Calculated properties

thermal atomic layer deposition of Mo on Mo(110) from Mo(C₆H₆)(CO)₃ and CH₃CH₂OH, with Mo(C₆H₆)(CO)₃ dosed first, doses: 10 Pa for 2 s then 100 Pa for 10 s, with 5 s purges / a mean-field microkinetic model on rev-vdW-DF2 (worse than guessing on published processes) (remark: this model missed its lab check; the model has no sink for the precursor's carbon, so any that stays limits growth; no growth of Mo, with solid C favoured; that may be false, as this functional puts deposition too far uphill; the lack of growth may be false, as a ligand can't leave in the model) / net Mo atom uptake per ALD cycle at 100 °C: 0.00 atoms/nm² / net Mo atom uptake per ALD cycle at 200 °C: 0.00 atoms/nm²